At the vdW-DF3-opt2 level, BiAlF6 (space group R-3) (remark: doubtful: it relaxed to a cell whose proportions differ from the given one's by over 8%) shows a V/N of 13.7 Å3/atom.
At the CHGNet 0.3.0 (machine-learned potential) level, ilmenite-type LN (space group R-3) (-2% biaxial strain in the (11-20) plane) shows a frequency of the lowest Γ-point optical mode (negative values denote imaginary frequencies) of 124.8 1/cm.
At the HSEsol level, NZr2 (space group I41/amd) (+4.5% biaxial strain in the (001) plane) shows a density of states within about 0.2 eV of the Fermi energy of 0.413 states/eV per atom, an E(ε) − E(0) of 71.09 meV per atom and a half-trace of the in-plane stress tensor (compression negative) of 14.11 GPa.
According to vdW-DF-cx, Si3Sr2Zn (space group Cm) (remark: doubtful: it includes the strain energy of another functional's geometry) has an E_form of -0.40 eV per atom.
At the HISS level, NbTiSi4 (space group C2/m) shows a V/N of 14.0 Å3/atom.
At the Stillinger-Weber (force field) level, Hg4Se2Te3Zn (space group Imm2) (remark: without LO-TO splitting) shows a top zone-centre optical mode of 288 1/cm.
According to vdW-DF2, CuAu-ordered CuInS2 (space group P-4m2) has a modulus of rigidity (Hill average) of 21.93 GPa, an E_VRH of 57.57 GPa, a total energy with respect to the I-42d structure of 1.73 meV per atom, a ν_VRH of 0.313, a longitudinal acoustic velocity (polycrystalline average) of 4.361 km s⁻¹ and a speed of sound (shear waves, polycrystal) of 2.277 km s⁻¹.
At the PBEsol+SOC level, FeIn (space group P4/mmm) shows a net spin moment of 1.00 μB/atom.
According to DFT (PBEsol), S8SiV4 (space group F-43m) has a ρ_calc of 3.850 g/cc, a mean NN distance of 2.221 Å, an a-axis length of 9.445 Å and an average first-shell bond length around the S site of 2.230 Å.
At the r2SCAN meta-GGA level, Ge5C3 (space group P-4m2) shows a ρ_calc of 5.530 g/cc, a mean NN distance of 2.090 Å, an a-axis length of 3.440 Å, a lattice parameter c of 10.13 Å and a mean distance between the carbon site and the 4 closest atoms of 1.931 Å.
According to HSE06 hybrid DFT, LuO6ScY2 (space group P3m1) has a ρ_calc of 6.464 g/cc, a mean NN distance of 2.198 Å, an a-axis length of 3.567 Å, a lattice parameter c of 11.51 Å and a mean distance between the scandium site and the 7 closest atoms of 2.279 Å.
At the Stillinger-Weber (force field) level, Cd3Hg3S3Se2Te (space group Cm) shows a speed of sound (shear waves, polycrystal) of 1.956 km s⁻¹ and a θD from the mean sound velocity of 216.2 K.